Simulation summary

Formula & Method & Remark & Valence offset (film less substrate) [eV] & Conduction offset (film less substrate) [eV] \\
\hline
BeTe(110) [F-43m]/Ga2AsP(100) [P-4m2] [zincblende (110)] interface & r2SCAN+rVV10 & not checked against measurements & 0.05 & 0.69 \\
AlInP2(112) [P-4m2] [zincblende (110)]/AlGaAs2(100) [P-4m2] [zincblende (110)] interface, coincidence cell 3 & r2SCAN+rVV10 & not checked against measurements & -0.36 & 0.07 \\